Simulation summary

LaIrSbO6 (P312), -4.5% biaxial strain in the (0001) plane, other dimensions held by DFT (PBEsol) → density of states N(E) averaged over approximately E_F ± 0.2 eV 0.559 states/eV per atom, DOS spin polarization near E_F -78.26 %, largest local spin magnetic moment μ_spin 0.611 μB, strain energy E_s 75.74 meV/atom, average in-plane stress (σ_xx + σ_yy)/2 (tensile > 0) -20.80 GPa
ScPd6Te (P4/mmm) by DFT (r2SCAN) → density of states N(E) averaged over approximately E_F ± 0.2 eV 0.538 states/eV per atom, isotropic shear modulus μ (Hill approximation) 50.57 GPa, Hill Young's modulus E_H 136.4 GPa, stiffness matrix element C11 210.3 GPa, stiffness matrix element C12 125.9 GPa, stiffness matrix element C13 122.8 GPa